{"compound": "tetragonal PdNiSi₂", "space_group": "P4mm, tetragonal", "method": "DFT-r2SCAN", "average volume per atom [Å3/atom]": 12.8}
{"compound": "trigonal Mo₂CrNbN₄", "space_group": "P-3m1, trigonal", "method": "BLYP", "average volume per atom [Å3/atom]": 10.3}
{"compound": "orthorhombic PbSnSe₂", "space_group": "Amm2, orthorhombic", "system": "-1% uniaxial deformation along [010]", "method": "rev-vdW-DF2", "average volume per atom [Å3/atom]": 27.6}
{"compound": "tetragonal NaBiTi₂O₆ (bismuth sodium titanate)", "space_group": "P4mm, tetragonal", "method": "DFT-r2SCAN", "average volume per atom [Å3/atom]": 12.6}
{"compound": "rhombohedral Ca₄O₃", "space_group": "R-3m, rhombohedral", "system": "under 4 GPa pressure", "method": "DFT-r2SCAN", "average volume per atom [Å3/atom]": 16.2}
{"compound": "SnSi3O8", "space_group": "Immm", "method": "DFT-r2SCAN", "average volume per atom [Å3/atom]": 8.9}
{"compound": "rhombohedral SrAgCl₆", "space_group": "R-3m, rhombohedral", "method": "DFT (LDA)", "remark": "doubtful: it relaxed to a cell whose proportions differ from the given one's by over 8%", "average volume per atom [Å3/atom]": 23.4}
{"compound": "tetragonal NbW₂Al₅", "space_group": "P4/mmm, tetragonal", "method": "TPSS", "average volume per atom [Å3/atom]": 15.5}